Task: estimate the LDA result for the titanium indium nitride Ti3InN2 in P6_3/mmc.
Answer: DOS within ~0.4 eV of EF 0.528 states/eV per atom

Q: What does r2SCAN give for TaNb2Mo2Rh in I4mm (at 16 GPa)?
A: The DOS within ~0.4 eV of EF is 0.607 states/eV per atom.

Task: estimate the r2SCAN result for La3S3Sc2Se3Y in Cm.
Answer: DOS within ~0.4 eV of EF 0.474 states/eV per atom

Q: What does HSE06 give for Ir8CoRu in P4/m?
A: The DOS within ~0.4 eV of EF is 0.747 states/eV per atom, the highest Γ-point phonon frequency of the simulation cell is 226.7 cm-1 and the alloy formation enthalpy from the I4/m parent compounds Ir4Co and Ir4Ru is 141.7 meV atom⁻¹.

Task: estimate the HSE06 result for Mo2Nb2SSe7 in P3m1.
Answer: DOS within ~0.4 eV of EF 0.319 states/eV per atom

Task: estimate the r2SCAN result for MgScB4 in Pmmm (1 + 1 superlattice).
Answer: DOS within ~0.4 eV of EF 0.185 states/eV per atom, free-carrier plasma energy averaged over all directions 4.806 eV and orientation-averaged ρλ product 15.08 10⁻¹⁶ Ω m²

Q: What does optB86b-vdW give for TiTa2W in C2?
A: The DOS within ~0.4 eV of EF is 1.125 states/eV per atom.

Q: What does r2SCAN+SOC give for intermetallic WMoPtAl9 in P312?
A: The DOS within ~0.4 eV of EF is 0.352 states/eV per atom.

Task: estimate the rSCAN result for the zirconium titanium oxide ZrTi5O6 in P-62m.
Answer: DOS within ~0.4 eV of EF 0.204 states/eV per atom

Task: estimate the HISS result for Mg2Sc2Co in I4/mmm.
Answer: DOS within ~0.4 eV of EF 0.277 states/eV per atom, spin polarisation near the Fermi level 35.74 % and largest local magnetic moment (spin contribution) 1.783 μ_B

Task: estimate the r2SCAN+rVV10 result for intermetallic Nb2Ni in C2/m.
Answer: DOS within ~0.4 eV of EF 0.814 states/eV per atom

Task: estimate the optPBE-vdW result for intermetallic V2Fe3Al in P4/mmm.
Answer: DOS within ~0.4 eV of EF 0.904 states/eV per atom, spin polarisation near the Fermi level 32.56 % and largest local magnetic moment (spin contribution) 0.973 μ_B